Calculated properties

Sr2Ag(BO3)2 [C2/m] by r²SCAN -> root-mean-square displacement of Ag along one axis at 0 K 0.038 angstrom, root-mean-square displacement of Sr along one axis at 0 K 0.042 angstrom, root-mean-square displacement of B along one axis at 0 K 0.055 angstrom, root-mean-square displacement of O along one axis at 0 K 0.062 angstrom
CaGeF [R-3m] by r²SCAN -> root-mean-square displacement of Ca along one axis at 0 K 0.052 angstrom, root-mean-square displacement of Ge along one axis at 0 K 0.041 angstrom, root-mean-square displacement of F along one axis at 0 K 0.065 angstrom
Bi$_{6}$SnSe$_{10}$ [R$\bar{3}$m] by r2SCAN+rVV10 -> root-mean-square displacement of Bi along one axis at 0 K 0.037 angstrom, root-mean-square displacement of Sn along one axis at 0 K 0.045 angstrom, root-mean-square displacement of Se along one axis at 0 K 0.045 angstrom
perovskite KMgF$_{3}$ [Pm$\bar{3}$m] by r²SCAN -> root-mean-square displacement of K along one axis at 0 K 0.056 angstrom, root-mean-square displacement of Mg along one axis at 0 K 0.048 angstrom, root-mean-square displacement of F along one axis at 0 K 0.063 angstrom
Cu2BeSiSe4 [I-42m] by r²SCAN -> root-mean-square displacement of Cu along one axis at 0 K 0.051 angstrom, root-mean-square displacement of Be along one axis at 0 K 0.072 angstrom, root-mean-square displacement of Si along one axis at 0 K 0.048 angstrom, root-mean-square displacement of Se along one axis at 0 K 0.041 angstrom
Gd$_{3}$SbO$_{7}$ [Cmcm] by r²SCAN -> root-mean-square displacement of Gd along one axis at 0 K 0.032 angstrom, root-mean-square displacement of Sb along one axis at 0 K 0.028 angstrom, root-mean-square displacement of O along one axis at 0 K 0.057 angstrom
MnOF [P4$_{1}$2$_{1}$2] by r2SCAN+U -> root-mean-square displacement of Mn along one axis at 0 K 0.037 angstrom, root-mean-square displacement of O along one axis at 0 K 0.056 angstrom, root-mean-square displacement of F along one axis at 0 K 0.061 angstrom
BeSnAsP [Cc] by r²SCAN -> root-mean-square displacement of Be along one axis at 0 K 0.068 angstrom, root-mean-square displacement of Sn along one axis at 0 K 0.037 angstrom, root-mean-square displacement of As along one axis at 0 K 0.040 angstrom, root-mean-square displacement of P along one axis at 0 K 0.048 angstrom
NaPr(SeO$_{4}$)$_{2}$ [P$\bar{1}$] by r²SCAN -> root-mean-square displacement of Na along one axis at 0 K 0.079 angstrom, root-mean-square displacement of Pr along one axis at 0 K 0.034 angstrom, root-mean-square displacement of Se along one axis at 0 K 0.038 angstrom, root-mean-square displacement of O along one axis at 0 K 0.065 angstrom
CsHoSiS$_{4}$ [P2$_{1}$2$_{1}$2$_{1}$] by r2SCAN+rVV10 -> root-mean-square displacement of Cs along one axis at 0 K 0.051 angstrom, root-mean-square displacement of Ho along one axis at 0 K 0.037 angstrom, root-mean-square displacement of Si along one axis at 0 K 0.048 angstrom, root-mean-square displacement of S along one axis at 0 K 0.054 angstrom
inverse spinel NiIn$_{2}$S$_{4}$ [Imma] by r²SCAN -> root-mean-square displacement of Ni along one axis at 0 K 0.046 angstrom, root-mean-square displacement of In along one axis at 0 K 0.039 angstrom, root-mean-square displacement of S along one axis at 0 K 0.050 angstrom
Cr$_{2}$Se$_{3}$ [P$\bar{3}$1c] by r²SCAN -> root-mean-square displacement of Cr along one axis at 0 K 0.043 angstrom, root-mean-square displacement of Se along one axis at 0 K 0.040 angstrom
LiRhO2 [Fd-3m] by r²SCAN -> root-mean-square displacement of Li along one axis at 0 K 0.102 angstrom, root-mean-square displacement of Rh along one axis at 0 K 0.030 angstrom, root-mean-square displacement of O along one axis at 0 K 0.053 angstrom
YBiO3 [C2/c] by r²SCAN -> root-mean-square displacement of Y along one axis at 0 K 0.036 angstrom, root-mean-square displacement of Bi along one axis at 0 K 0.033 angstrom, root-mean-square displacement of O along one axis at 0 K 0.062 angstrom
Mn$_{2}$GaCr$_{3}$Se$_{8}$ [R$\bar{3}$m] by r²SCAN -> root-mean-square displacement of Mn along one axis at 0 K 0.047 angstrom, root-mean-square displacement of Ga along one axis at 0 K 0.047 angstrom, root-mean-square displacement of Cr along one axis at 0 K 0.042 angstrom, root-mean-square displacement of Se along one axis at 0 K 0.041 angstrom
Er$_{3}$GaS$_{6}$ [Cmc2$_{1}$] by r²SCAN -> root-mean-square displacement of Er along one axis at 0 K 0.034 angstrom, root-mean-square displacement of Ga along one axis at 0 K 0.042 angstrom, root-mean-square displacement of S along one axis at 0 K 0.050 angstrom
ScInO$_{3}$ [P6$_{3}$/mmc] by r²SCAN -> root-mean-square displacement of Sc along one axis at 0 K 0.040 angstrom, root-mean-square displacement of In along one axis at 0 K 0.034 angstrom, root-mean-square displacement of O along one axis at 0 K 0.055 angstrom
geikielite (MgTiO$_{3}$) by r²SCAN -> root-mean-square displacement of Mg along one axis at 0 K 0.050 angstrom, root-mean-square displacement of Ti along one axis at 0 K 0.038 angstrom, root-mean-square displacement of O along one axis at 0 K 0.053 angstrom
SrGaAsO [P6$_{3}$mc] by r²SCAN -> root-mean-square displacement of Sr along one axis at 0 K 0.042 angstrom, root-mean-square displacement of Ga along one axis at 0 K 0.042 angstrom, root-mean-square displacement of As along one axis at 0 K 0.041 angstrom, root-mean-square displacement of O along one axis at 0 K 0.059 angstrom
ordered Sr$_{0.25}$Ca$_{0.75}$Se [P4/mmm] by r2SCAN+rVV10 -> root-mean-square displacement of Sr along one axis at 0 K 0.041 angstrom, root-mean-square displacement of Ca along one axis at 0 K 0.053 angstrom, root-mean-square displacement of Se along one axis at 0 K 0.043 angstrom
TiSnO$_{4}$ [Cm] by r²SCAN -> root-mean-square displacement of Ti along one axis at 0 K 0.040 angstrom, root-mean-square displacement of Sn along one axis at 0 K 0.030 angstrom, root-mean-square displacement of O along one axis at 0 K 0.054 angstrom
Mn2CrTaO6 [R3] by r2SCAN+U -> root-mean-square displacement of Mn along one axis at 0 K 0.045 angstrom, root-mean-square displacement of Cr along one axis at 0 K 0.035 angstrom, root-mean-square displacement of Ta along one axis at 0 K 0.027 angstrom, root-mean-square displacement of O along one axis at 0 K 0.055 angstrom
Ag$_{6}$TaVS$_{8}$ [P$\bar{4}$m2] by r2SCAN+rVV10 -> root-mean-square displacement of Ag along one axis at 0 K 0.055 angstrom, root-mean-square displacement of Ta along one axis at 0 K 0.034 angstrom, root-mean-square displacement of V along one axis at 0 K 0.043 angstrom, root-mean-square displacement of S along one axis at 0 K 0.055 angstrom
Sr6CaSn(BO3)6 [R-3] by r²SCAN -> root-mean-square displacement of Sr along one axis at 0 K 0.041 angstrom, root-mean-square displacement of Ca along one axis at 0 K 0.047 angstrom, root-mean-square displacement of Sn along one axis at 0 K 0.031 angstrom, root-mean-square displacement of B along one axis at 0 K 0.053 angstrom, root-mean-square displacement of O along one axis at 0 K 0.060 angstrom
scheelite-type KRuO$_{4}$ by r²SCAN -> root-mean-square displacement of K along one axis at 0 K 0.063 angstrom, root-mean-square displacement of Ru along one axis at 0 K 0.044 angstrom, root-mean-square displacement of O along one axis at 0 K 0.075 angstrom
L21 Cu$_{2}$TiIn by r²SCAN -> root-mean-square displacement of Cu along one axis at 0 K 0.048 angstrom, root-mean-square displacement of Ti along one axis at 0 K 0.044 angstrom, root-mean-square displacement of In along one axis at 0 K 0.037 angstrom
La$_{4}$Pb$_{3}$ [I$\bar{4}$3d] by r²SCAN -> root-mean-square displacement of La along one axis at 0 K 0.040 angstrom, root-mean-square displacement of Pb along one axis at 0 K 0.036 angstrom
NiVO$_{4}$ [C2/m] by r2SCAN+U -> root-mean-square displacement of Ni along one axis at 0 K 0.036 angstrom, root-mean-square displacement of V along one axis at 0 K 0.037 angstrom, root-mean-square displacement of O along one axis at 0 K 0.058 angstrom
Ba$_{2}$V$_{2}$O$_{7}$ [P$\bar{1}$] by r²SCAN -> root-mean-square displacement of Ba along one axis at 0 K 0.040 angstrom, root-mean-square displacement of V along one axis at 0 K 0.041 angstrom, root-mean-square displacement of O along one axis at 0 K 0.066 angstrom
TiWO4 [P2/m] by r2SCAN+U -> root-mean-square displacement of Ti along one axis at 0 K 0.043 angstrom, root-mean-square displacement of W along one axis at 0 K 0.027 angstrom, root-mean-square displacement of O along one axis at 0 K 0.054 angstrom
spinel Sn3N4 [Fd-3m] by r²SCAN -> root-mean-square displacement of Sn along one axis at 0 K 0.030 angstrom, root-mean-square displacement of N along one axis at 0 K 0.050 angstrom
GaAl$_{2}$CrS$_{6}$ [C2/c] by r²SCAN -> root-mean-square displacement of Ga along one axis at 0 K 0.046 angstrom, root-mean-square displacement of Al along one axis at 0 K 0.051 angstrom, root-mean-square displacement of Cr along one axis at 0 K 0.042 angstrom, root-mean-square displacement of S along one axis at 0 K 0.051 angstrom